{"compound": "tetragonal HfO₂", "method": "r2SCAN meta-GGA", "remark": "doubtful: it includes the strain energy of another functional's geometry", "E − E(Pca21) [meV/atom]": 27.17}